First-principles data

Calculations on the (001) surface plane of Ba3Ni2O6 [I4/mmm] with r²SCAN yield a work function of 3.35 eV.

Calculations on the (001) surface plane of BaNiSi2O6 [I4/mmm] (nonmagnetic calculation) with PBEsol (remark: may be polar) yield a surface formation energy of 1.37 J/m^2.